Simulation summary

crystal; system; functional; remark; result
bare cubic TaN(100), distorted; "surface Ta atom (bonded to 5 N, and to N of the adsorbate; 0.5 Å below the adsorbate-free surface's top heavy atom) beside reacted SiMe3(NHSiMe3) (split into C3H10NSi (on Ta) and C3H9Si (on Ta)), coverage 0.65 per nm²"; r2SCAN ΔSCF on r2SCAN+rVV10 geometries; "its lab check passed, but had no case like this; the thin slab distorts; the surface is metastable, as it has a lower form; the slab is probably too thin, so it may be 0.4 eV off; its calibration, in a metal, may not carry over; other products may be lower"; Ta 4f7/2 BE (vs. E_F, one-point calibration to experiment) 24.11 eV
a-SiO2 with CH3 bonded to surface Si at 4.1 groups/nm²; Ta atom (bonded to 5 Cl, and to O of the surface) of intact adsorbed TaCl5, surface coverage 0.69 nm⁻²; r2SCAN ΔSCF on r2SCAN+rVV10 geometries; "its lab check passed, but had no case like this; one small patch, and a learned potential made the glass; its calibration, in a metal, may not carry over; less sure for a transition metal in a compound"; Ta 4f7/2 XPS peak position on a binding-energy scale zeroed at the adsorbate-free surface's vacuum level and calibrated with one measured line 32.44 eV
uncovered (110) face of tantalum; "surface Ta atom (bonded to 10 Ta, and to O of the adsorbate; level with the adsorbate-free surface's top heavy atom; one of 2 alike) beside reacted MeOH (split into CH3O (on Ta) and H (on Ta)), surface coverage 0.81 nm⁻²"; r2SCAN ΔSCF on r2SCAN+rVV10 geometries; other products may be lower; "Ta 4f7/2 BE (vs. E_F, one-point calibration to experiment) 22.05 eV; tantalum 4f7/2 core-electron binding energy shift (ΔCEBE) from the same level in the substrate 0.49 eV; ΔBE_initial(Ta 4f7/2) vs. substrate peak 0.59 eV; Ta 4f7/2 XPS shift due to final-state effects, measured from the substrate's own peak -0.10 eV"
O(2×1)/Mo(110) with threefold-hollow adsorption at θ_O = 0.5; "Ta atom (in Cl4Ta; bonded to 4 Cl, and to 2 O of the surface) of reacted TaCl5 (split into Cl4Ta (on Mo and O) and Cl (on Mo)), surface coverage 0.89 nm⁻²"; PBEsol ΔSCF on r2SCAN+rVV10 geometries; "its lab check passed, but had no case like this; its calibration, in a metal, may not carry over; other products may be lower; less sure for a transition metal in a compound"; Ta 4f7/2 BE (vs. E_F, one-point calibration to experiment) 24.84 eV